Formula, Symmetry, Functional, Incompressibility [GPa]
LuMgCuAs2, P3m1, r2SCAN+rVV10, 77